Formula; Space group; System; Theory; Remark; Result
zinc-blende GaP; F-43m; Ti on Ga's site, charge +1, no free-carrier scattering; PBEsol (partly with r2SCAN force constants) + T-matrix and Boltzmann transport; "the same calculation in r2SCAN missed its lab check on dopants that give free carriers; the defect's scattering is probably a little low; from a small supercell, whose images affect the defect strongly"; "critical defect density n_c for a 10% loss of lattice thermal conductivity (LTC) at room temperature 4.3e+18 cm^-3; critical defect density n_c for a 50% loss of lattice thermal conductivity (LTC) at room temperature 6.3e+19 cm^-3"
cubic diamond (C); -; Pt at a substitutional site (Pt_C), charge state +2, free-carrier scattering neglected; r2SCAN + T-matrix and Boltzmann transport; this method missed its lab check on dopants that give free carriers; "critical defect density n_c for a 10% loss of lattice thermal conductivity (LTC) at room temperature 1.3e+18 cm^-3; critical defect density n_c for a 50% loss of lattice thermal conductivity (LTC) at room temperature 1.9e+19 cm^-3"
B1 MgO; -; Al incorporated on the Mg sublattice (Al_Mg), charge state +1, free-carrier scattering neglected; HSE06 (partly with r2SCAN force constants) + T-matrix and Boltzmann transport; "the same calculation in r2SCAN missed its lab check on dopants that give free carriers; the defect's scattering is probably a little low"; critical defect density n_c for a 10% loss of lattice thermal conductivity (LTC) at room temperature 1.3e+20 cm^-3
zincblende GaAs; -; Au incorporated on the Ga sublattice (Au_Ga), charge state -2, free-carrier scattering neglected; HSE06 (partly with r2SCAN force constants) + T-matrix and Boltzmann transport; "the same calculation in r2SCAN missed its lab check on dopants that give free carriers; the defect's scattering is probably a little low; from a small supercell, whose images affect the defect strongly"; "critical defect density n_c for a 10% loss of lattice thermal conductivity (LTC) at room temperature 3.5e+18 cm^-3; critical defect density n_c for a 50% loss of lattice thermal conductivity (LTC) at room temperature 9.5e+19 cm^-3"
α-Al2O3; R-3c; C on Al's site, charge +1, C relaxed off the site, no free-carrier scattering, averaged over directions; PBEsol (partly with r2SCAN force constants) + T-matrix and Boltzmann transport; "the same calculation in r2SCAN missed its lab check on dopants that give free carriers; the defect's scattering is probably a little low"; "critical defect density n_c for a 10% loss of lattice thermal conductivity (LTC) at room temperature 3.2e+19 cm^-3; critical defect density n_c for a 50% loss of lattice thermal conductivity (LTC) at room temperature 5.4e+20 cm^-3"
cubic BP; -; interstitial Cr atom (Cr_i), neutral charge state; PBEsol (partly with r2SCAN force constants) + T-matrix and Boltzmann transport; "the same calculation in r2SCAN missed its lab check; from a small supercell, whose images affect the defect strongly"; "critical defect density n_c for a 10% loss of lattice thermal conductivity (LTC) at room temperature 2.9e+18 cm^-3; critical defect density n_c for a 50% loss of lattice thermal conductivity (LTC) at room temperature 4.5e+19 cm^-3"
zincite (ZnO); -; Sc incorporated on the Zn sublattice (Sc_Zn), charge state +1, free-carrier scattering neglected, directionally averaged; r2SCAN + T-matrix and Boltzmann transport; "this method missed its lab check on dopants that give free carriers; the defect's scattering is probably a little low"; "critical defect density n_c for a 10% loss of lattice thermal conductivity (LTC) at room temperature 6e+19 cm^-3; critical defect density n_c for a 50% loss of lattice thermal conductivity (LTC) at room temperature 9.8e+20 cm^-3"
4H-SiC; P63mc; Na on C's site, 4H polytype, hexagonal (h) C site, charge +3, Na relaxed off the site, like an interstitial beside a vacancy, no free-carrier scattering, averaged over directions; r2SCAN + T-matrix and Boltzmann transport; "this method missed its lab check on dopants that give free carriers; the defect's scattering is probably a little low"; "critical defect density n_c for a 10% loss of lattice thermal conductivity (LTC) at room temperature 1.6e+18 cm^-3; critical defect density n_c for a 50% loss of lattice thermal conductivity (LTC) at room temperature 3.3e+19 cm^-3"